DFT results

Formula & Space group & Case & Method & Remark & Result \\
\hline
NbMoCr₃C₂ & No. 8 & +2% uniaxial strain along [001], other dimensions held & r²SCAN & - & energy difference ΔE with respect to the unstrained lattice 4.470 meV/atom; uniaxial stress σ (positive in tension) 6.615 GPa \\
chalcopyrite CuGaSe₂ & - & +2.4% shear strain between [110] and [001] & r²SCAN & - & energy difference ΔE with respect to the unstrained lattice 1.747 meV/atom; shearing stress 1.061 GPa \\
Nb₃MoRu₂ & No. 123 & -0.75% uniaxial strain along [001] & r²SCAN & - & energy difference ΔE with respect to the unstrained lattice 1.025 meV/atom; uniaxial stress σ (positive in tension) -2.297 GPa \\
ZrW₂MoSe₃S₅ & No. 6 & +0.5% uniaxial strain along [100] & GFN1-xTB (tight binding) & doubtful: it relaxed to a cell whose proportions differ from the given one's by over 8% & energy difference ΔE with respect to the unstrained lattice 0.146 meV/atom; uniaxial stress σ (positive in tension) 0.581 GPa \\